| crystal | symmetry | case | method | remark | result |
|---|---|---|---|---|---|
| ordered InAs0.5P0.5 | No. 122 | As-on-In antisite | r2SCAN+rVV10 with HSE06 band edges | - | zero-phonon line (ZPL) for electron capture at q = +2 0.58 eV; lattice reorganization energy λ (e⁻ capture, initial q = +2) 0.21 eV; ⟨ħω⟩ (e⁻ capture, initial q = +2) 28 meV; lower bound to the Huang-Rhys S factor for electron capture at a centre in charge state +2 7.6; classical ΔE_b for nonradiative electron capture at charge +2 0.15 eV; luminescence peak if a centre of charge +2 captures an electron radiatively 0.36 eV |
| wurtzite BeO | - | Ga substitutional on Be, in the growth limit that most favours this defect | r2SCAN with HSE06 band edges | - | defect formation energy of the +1 charge state for E_F at the valence band edge -2.63 eV; defect formation energy of the 0 charge state for E_F at the valence band edge 4.56 eV; defect formation energy of the -1 charge state for E_F at the valence band edge 11.51 eV; defect formation energy of the -2 charge state for E_F at the valence band edge 20.61 eV; defect formation energy of the -3 charge state for E_F at the valence band edge 29.16 eV |
| Sc6P3Se2S | C2/m | S and Se on each other's sites, charge: 0 | DFT (r2SCAN) | - | ΔE for site exchange of a nearby atom pair 0.00 eV |
| IrPS | No. 198 | Cl substitutional on S | r2SCAN with HSE06 band edges | further charges may be stable | ZPL energy for hole capture by the 0 charge state 2.16 eV; relaxation energy E_rel (hole capture, initial charge 0) 0.27 eV; average phonon energy ⟨ħω⟩ for hole trapping at a defect of charge 0 35 meV; Huang–Rhys factor S (lower bound, hole capture, q = 0) 7.6; classical barrier height E_b for nonradiative h⁺ capture at q = 0 3.39 eV; emission peak energy for radiative hole capture in charge state 0 1.90 eV |
| 2H-AgCoO2 | - | O-site vacancy, in the growth limit that most favours this defect | r2SCAN with HSE06 band edges | further charges may be stable | formation energy (E_F = E_g/2) 2.43 eV |
| LuBiO3 | Pnma | Bi vacancy | r2SCAN with HSE06 band edges | further charges may be stable; From another starting structure this defect rearranged the whole cell, so a lower form exists, its energies are upper limits, and its levels may be wrong | number of unpaired electrons per defect of charge -2 1; number of unpaired electrons per defect of charge -3 0.00 |
| zinc-blende GaAs | - | Be–Zn defect pair (Be_Ga–Zn_Ga) | hybrid DFT (HSE06) | shallow levels aren't counted | only stable charge state -2 e |
| Rb4ThMo4O16 | No. 15 | O self-interstitial | hybrid DFT (HSE06) | - | transition level ε(2+/+) measured from the VBM 0.22 eV; transition level ε(2+/+) measured down from the CBM 4.93 eV; transition level ε(+/0) measured from the VBM 1.44 eV; transition level ε(+/0) measured down from the CBM 3.71 eV; transition level ε(0/2−) measured from the VBM 3.15 eV; transition level ε(0/2−) measured down from the CBM 1.99 eV |
| (10-11) WRu3 surface | No. 194 | WRu-terminated, with 2 Ru beneath | DFT (r2SCAN) | - | half the trace of the surface stress tensor (tensile positive) 2.7 N/m |
| garnet-type Ca3Zn3Te2O12 | - | Sb substitutional on Te, in the growth limit that most favours this defect | r2SCAN with HSE06 band edges | further charges may be stable | formation energy (E_F = E_g/2) 0.51 eV |
| α-Al2O3 | No. 167 | Hf–vacancy defect pair (Hf_Al–V_O) | hybrid DFT (HSE06) | some electrons of Hf_Al(-2) may be the host's own | E_b (E_F at the CBM, positive if bound) 3.34 eV |
| TaRuP | Pnma | (210) surface, ending in P over Ta | DFT (r2SCAN) | - | surface energy 2.13 J m-2 |
| (1 1 0) MgCdGe2P4 surface | No. 82 | P-terminated, with CdGe beneath, from the bulk band edges | hybrid DFT (HSE06) | - | ionization energy 5.83 eV |
| IrSbTe | No. 198 | Br substitutional on Te | r2SCAN with HSE06 band edges | further charges may be stable | transition level ε(+/0) measured from the VBM 1.23 eV; transition level ε(+/0) measured down from the CBM 0.03 eV |
| ordered CdSe0.25S0.75 | No. 160 | H interstitial | r2SCAN+rVV10 with HSE06 band edges | further charges may be stable | transition level ε(+/−) measured from the VBM 1.60 eV; transition level ε(+/−) measured down from the CBM 0.11 eV |
| La2MoO6 | I-42m | (102) surface, ending in O (out of LaO) over La (out of LaO) and O | DFT (r2SCAN) | - | outward relaxation of surface O atoms relative to the slab center -0.41 Å |